Calculated properties

formula, symmetry, theory, result
ordered Ga0.5Al0.5P0.5As0.5, No. 160, PBEsol, shear modulus (Hill average) 45.02 GPa; Young's modulus (Hill average) 113.1 GPa; elastic constant C11 145.1 GPa; elastic constant C12 47.06 GPa; elastic constant C13 39.06 GPa
Lu2CrO6, I-42m, PET-MAD-S 1.6 (machine-learned potential), shear modulus (Hill average) 41.51 GPa; Young's modulus (Hill average) 113.0 GPa; elastic constant C11 183.6 GPa; elastic constant C12 116.3 GPa; elastic constant C13 100.8 GPa; elastic constant C33 221.8 GPa
CsCd2GaSe4, No. 121, SevenNet-0 (machine-learned potential), shear modulus (Hill average) 9.26 GPa; Young's modulus (Hill average) 25.31 GPa; highest zone-centre vibration of the computed cell 230.0 cm⁻¹; Poisson's ratio (Hill average) 0.366; longitudinal speed of sound in a polycrystal 2.982 km/s; transverse speed of sound in a polycrystal 1.369 km/s
AgIn2PS2, No. 119, LDA, shear modulus (Hill average) 20.26 GPa; Young's modulus (Hill average) 55.52 GPa; elastic constant C11 107.9 GPa; elastic constant C12 43.34 GPa; elastic constant C13 62.37 GPa